Calculated properties

When the (110) surface of tetragonal MoN2W2Zr [P4mm, #99] (8.5 Å film) is calculated with DFT-r2SCAN, the specific surface energy is 1.94 J/m^2.
We ran r2SCAN+SOC on the (100) surface of tetragonal BaGe2Mg2 [I4/mmm, #139] (9.2 Å film) (remark: doubtful: it includes the strain energy of another functional's geometry) and found that its specific surface energy is 0.89 J/m^2.